Calculated properties

bare Ni(111), ordered monolayer of the phosphonic acid C12H27O3P (R-PO(OH)2 → RPO3H* + ½ H2, R = dodecyl), 3.21 molecules per nm², 1 per cell by BEEF-vdW on rev-vdW-DF2 geometries (remark: this kind of calculation missed its lab check; such changes were mostly too negative) => work-function modification Δϕ due to the coating -0.81 eV